Calculated properties

cubic Mo2MgO4 in #227, start: r²SCAN | DFT (r2SCAN) | band gap of the r2SCAN starting point for G0W0: 1.52 eV
α-CuV2O6 in P-1 | DFT (r2SCAN) | band gap of the r2SCAN starting point for G0W0: 1.31 eV
Y3In5O12 in Ia-3d | derived from DFT (r2SCAN) | band gap of the r2SCAN starting point for G0W0: 2.50 eV
Mg3NiO4 in R-3m, start: r²SCAN | DFT (r2SCAN) | band gap of the r2SCAN starting point for G0W0: 2.98 eV
RhSnTe in P21/c | derived from DFT (r2SCAN) | band gap of the r2SCAN starting point for G0W0: 0.24 eV
zircon-type lutetium vanadate | derived from DFT (r2SCAN) | band gap of the r2SCAN starting point for G0W0: 3.32 eV
orthorhombic GaZn3AgS5 in #20, start: r²SCAN | derived from DFT (r2SCAN) | band gap of the r2SCAN starting point for G0W0: 2.09 eV
hexagonal Ho3LiGeS7 in #173 | derived from DFT (r2SCAN) (remark: 4f levels left out) | band gap of the r2SCAN starting point for G0W0: 2.43 eV
zinc-blende cadmium monosulfide | derived from DFT (r2SCAN) | band gap of the r2SCAN starting point for G0W0: 1.53 eV
monoclinic Ag4TeSe2 in #12 | derived from DFT (r2SCAN) | band gap of the r2SCAN starting point for G0W0: 0.10 eV
scandium orthoaluminate perovskite | derived from DFT (r2SCAN) | band gap of the r2SCAN starting point for G0W0: 5.19 eV
α-trilithium nitride | derived from DFT (r2SCAN) | band gap of the r2SCAN starting point for G0W0: 1.48 eV